Formula, Theory, Remark, Result
Fm-3m CaSe(100)/P212121 BaGeO3(001) junction, r²SCAN+rVV10 with HSE06 band edges, -, ΔEv (CaSe relative to BaGeO3) 2.58 eV; ΔEc (CaSe relative to BaGeO3) -0.0751 eV
P63mc Ru7B3(0001) covered by Fm-3m Al(111), r²SCAN+rVV10, -, work of separation per unit area 4.93 J/m²; shortest film–substrate distance 2.42 Å; ΔΦ (Al relative to Ru7B3) -0.575 eV
"Fm-3m KCl(110) on Pnma BaCeO3(001), fit 2", r²SCAN+rVV10 with HSE06 band edges, -, ΔEv (KCl relative to BaCeO3) -1.62 eV; ΔEc (KCl relative to BaCeO3) 1.08 eV
Nb/InAs(001) interface, r²SCAN with HSE06 band edges, this method failed a lab check: a barrier's change between two contacts on one III–V crystal; this method failed a lab check: a barrier's change between two nitrides or other such compounds on Si or Ge, electron barrier height -0.445 eV; hole barrier height 0.694 eV